Simulation summary

BaPdGa [No. 198] was studied in LDA, where its mean density of states in a window of roughly ±0.4 eV centred on E<sub>F</sub> equals 0.665 states/eV per atom.